DFT results

ordered Hf0.5Ti0.5O2 in P21/m, no. 11, (010) slab, 5.5 Å film by DFT-PBE → surface energy per unit area 0.91 J m⁻²
Tl3AsSe2S in Cm, no. 8, (010) slab, 9.6 Å film by DFT-PBEsol → IP 4.74 eV
MgO, slab model of the (110) surface, about 14 Å thick, with Zn for the outermost Mg by DFT-PBE → mean NN distance 2.089 angstrom, thickness t measured between outermost atomic centres 11.89 angstrom, separation between a replacement atom and the closest atom in the rest of the thin film 2.088 angstrom
Pd5Ni in P-3m1, no. 164 by DFT-PBE → cell parameter a 2.765 angstrom, unit-cell parameter c 13.35 angstrom, mass density 11.11 g/cm^3, mean NN distance 2.681 angstrom, min. internuclear distance 2.597 angstrom
CaLaAlO4 in I4mm, no. 107, Ge(Al) defect, 1 in 5 by DFT-r2SCAN (remark: doubtful) → total spin magnetic moment of the cell 0.111 Bohr magnetons, largest atomic spin magnetic moment 0.013 Bohr magnetons
K4Mg3NiF12 in Im-3m, no. 229 by optB86b-vdW+U → largest atomic spin magnetic moment 1.842 Bohr magnetons
ordered Ba0.5Sr0.5Hf0.5Zr0.5O3 in Pmmm, no. 47 by DFT (LDA) (remark: doubtful: the cell and its end members may not have kept one structure) → ΔE_mix vs. P4/mmm BaSrHf2O6 and P4/mmm BaSrZr2O6 0.247 meV atom⁻¹
WMoO6 in Amm2, neutral H interstitial, 32-atom cell by rev-vdW-DF2 → displacement d_max of the most displaced host atom 0.599 angstrom
ordered In0.5Al0.25Ga0.25S0.5Se0.5 in Pm, no. 6 by MACE-MPA-0+D3(BJ) (machine-learned potential) → ΔH_f -0.63 eV per atom
ZrSSe in P-6m2, no. 187, V(S) (q = 0) defect, 24-atom cell, from the pure elements by PBE+D3(BJ) → formation energy E_f 2.04 eV
K3NaTeSeO8 in P3m1, no. 156 by DFT-r2SCAN → ΔH_f -1.52 eV per atom
CoFe, (110) film, about 10 Å thick, with Ga for the outermost Fe by DFT-r2SCAN → calculated band-gap energy 0.00 eV
ordered W0.75Mo0.25S1.75Se0.25 in P3m1, no. 156, V(S) (q = 0) defect (site 4 of 7), 48-atom cell, from the pure elements by MACE-MPA-0 (machine-learned potential) (remark: doubtful: it includes the strain energy of another functional's geometry) → formation energy E_f 2.83 eV
TiRuSi, slab model of the (001) surface, about 7 Å thick (on the ordered crystal's own axes), with C for the outermost Si by DFT (LDA) → workfunction 3.48 eV
Ni7Sn4 in P-6m2, no. 187, Ni(Sn) (q = 0) defect (11-fold site), 33-atom cell by AM05 (remark: doubtful) → total spin magnetic moment of the cell 0.096 Bohr magnetons, largest atomic spin magnetic moment 0.046 Bohr magnetons
Cu2Ag4GaSn in Amm2, no. 38 by optB86b-vdW (remark: doubtful: it includes the strain energy of another functional's geometry) → ΔE_mix vs. P-6m2 Cu6GaSn and P-6m2 Ag6GaSn 50.32 meV atom⁻¹